Simulation summary

| Formula | Symmetry | System | Theory | Remark | Result |
|---|---|---|---|---|---|
| β-Si3N4 | P6_3/m | nitrogen vacancy, charge state +1, at the N site with 3 Si neighbors at 1.73 Å | r2SCAN | such values missed their lab check | initial-state N 1s binding-energy shift from the perfect crystal (mean over 2 atoms 2.8 Å from the defect's centre, the 3rd highest in value of 3 sorts there) 0.62 eV; initial-state N 1s binding-energy shift from the perfect crystal (mean over 6 atoms 2.8 Å from the defect's centre, the 2nd highest in value of 3 sorts there) 0.76 eV; initial-state N 1s binding-energy shift from the perfect crystal (mean over 3 atoms 2.8 Å from the defect's centre, the highest in value of 3 sorts there) 0.85 eV |
| GaN | - | arsenic incorporated on the gallium sublattice, net charge 0 e | r2SCAN | such values missed their lab check | initial-state N 1s binding-energy shift from the perfect crystal (mean over 3 atoms 1.9 Å from the defect's centre) 0.68 eV; initial-state N 1s binding-energy shift from the perfect crystal (one atom 2.7 Å from the defect's centre) -1.36 eV; initial-state N 1s binding-energy shift from the perfect crystal (mean over 3 atoms 5.0 Å from the defect's centre) -0.56 eV |
| wurtzite AlN | P63mc | interstitial C, charge +4 | r2SCAN | such values missed their lab check | initial-state N 1s binding-energy shift from the perfect crystal (mean over 3 atoms 1.4 Å from the defect's centre) 4.26 eV; initial-state N 1s binding-energy shift from the perfect crystal (mean over 3 atoms 3.0 Å from the defect's centre) 1.68 eV; initial-state N 1s binding-energy shift from the perfect crystal (mean over 3 atoms 3.2 Å from the defect's centre) 1.96 eV |